H–Si(O)(O)–O–Si–OH dimer under +0.5% strain by PBE -> strain and crowding energy 0.20 eV per dimer, ionisation energy 4.50 eV
HO–Si–NH–Si(O)–OCH3 surface dimer under −2% strain by PBE -> strain and crowding energy 0.57 eV per dimer, ionisation energy 3.52 eV
H3CO–Si(μ-CH2)Si–NH2 dimer by PBE -> strain and crowding energy 0.58 eV per dimer, ionisation energy 3.51 eV
H2N–Si–NH–Si(O)–CH3 dimers by PBE -> strain and crowding energy 0.83 eV per dimer, ionisation energy 3.76 eV
+1%-strained H3CO–Si(O)–O–Si–SH dimer surface by PBE -> strain and crowding energy 0.48 eV per dimer
+2%-strained surface with F-Si-O-Si(NH)-Br dimer units by PBE -> strain and crowding energy 0.65 eV per dimer, ionisation energy 5.49 eV
HO-Si-Si-H surface dimer (ε = −1%) by PBE -> strain and crowding energy 0.02 eV per dimer, ionisation energy 4.35 eV
F-Si(NH)-O-Si-OCH3 dimer configuration by PBE -> strain and crowding energy 0.58 eV per dimer, ionisation energy 4.52 eV
O-bridged dimer H2P–Si–O–Si(O)–OH (strain ε = −0.5%) by PBE -> strain and crowding energy 0.55 eV per dimer, ionisation energy 4.89 eV
HCC-Si-Si-OCH3 dimer structure (ε = −1%) by PBE -> strain and crowding energy 0.16 eV per dimer, ionisation energy 3.60 eV
CH2-bridged dimer F–Si(O)–CH2–Si–OH by PBE -> strain and crowding energy 0.82 eV per dimer, ionisation energy 5.53 eV
NC–Si(NH)–O–Si(NH)–H dimers at −1% strain by PBE -> strain and crowding energy 2.25 eV per dimer, ionisation energy 6.32 eV
HO–Si(NH)–O–Si–H dimers at +1.5% strain by PBE -> strain and crowding energy 0.62 eV per dimer
H3C-Si-Si-NH2 dimer structure (ε = −0.5%) by PBE -> strain and crowding energy 0.19 eV per dimer, ionisation energy 3.69 eV
dimer configuration F-Si-NH-Si(NH)-F with −1% applied strain by PBE -> strain and crowding energy 0.77 eV per dimer, ionisation energy 5.12 eV
Si–O–Si(NH) dimer terminated by H3CO– on the left and –H on the right by PBE -> strain and crowding energy 0.89 eV per dimer, ionisation energy 3.89 eV
H2N–Si–NH–Si–H dimers at +1.5% strain by PBE -> strain and crowding energy -0.02 eV per dimer
surface of NC–Si(O)–NH–Si–CH3 dimers strained by +1% by PBE -> strain and crowding energy 0.94 eV per dimer, ionisation energy 5.85 eV
Br–Si–CH2–Si–F dimers at +2% strain by PBE -> strain and crowding energy 0.46 eV per dimer, ionisation energy 5.19 eV
CH2-bridged Si dimer with H on the left atom and CH3 on the right at +0.5% applied strain by PBE -> strain and crowding energy 0.46 eV per dimer, ionisation energy 3.87 eV
H–Si–S–Si–OCH3 dimer configuration under +0.5% strain by PBE -> strain and crowding energy 0.14 eV per dimer, ionisation energy 4.36 eV
Cl–Si(O)–Si–H dimer configuration at strain ε = +0.5% by PBE -> strain and crowding energy 0.94 eV per dimer, ionisation energy 5.38 eV
Cl–Si–(μ-O)–Si(O)–OCH3 surface dimer by PBE -> strain and crowding energy 0.58 eV per dimer, ionisation energy 4.50 eV
H2N–Si–CH2–Si–F dimers at +0.5% strain by PBE -> strain and crowding energy 0.25 eV per dimer
H–Si–Si–F dimers by PBE -> strain and crowding energy 0.13 eV per dimer, ionisation energy 5.50 eV
H3CO–Si–NH–Si(O)(O)–H surface dimer under −1% strain by PBE -> strain and crowding energy 0.58 eV per dimer, ionisation energy 3.62 eV
H3CO-Si-Si-NH2 dimer structure (ε = +1%) by PBE -> strain and crowding energy 0.16 eV per dimer, ionisation energy 3.69 eV
NH-bridged silicon dimer with H3CO (left) and H (right) terminations at +0.5% strain by PBE -> strain and crowding energy 0.08 eV per dimer, ionisation energy 3.57 eV
H2P-Si-Si-OH dimer structure (ε = +0.5%) by PBE -> strain and crowding energy -0.05 eV per dimer, ionisation energy 4.58 eV
HO–Si–NH–Si(NH)–F dimers at −1% strain by PBE -> strain and crowding energy 0.71 eV per dimer
H2N–Si(μ-CH2)Si–NH2 dimer by PBE -> strain and crowding energy 0.60 eV per dimer, ionisation energy 3.35 eV
H3CO-Si(NH)(O)-S-Si-H dimer configuration at ε = +0.8% by PBE -> strain and crowding energy 1.01 eV per dimer, ionisation energy 3.96 eV